We ran r²SCAN+U on FeIn2AlO6 (P-6m2) and found that its calculated band gap is 1.7 eV. When LiReO4 (I-43m) is calculated with HSE06 hybrid DFT, the calculated band gap is 6.0 eV. We ran HSE06+D3 on Cd4GeTe2Se4 (Cc) and found that its calculated band gap is 1.9 eV. When YGa(BO3)2 (C2) is calculated with r²SCAN+rVV10, the calculated band gap is 4.8 eV.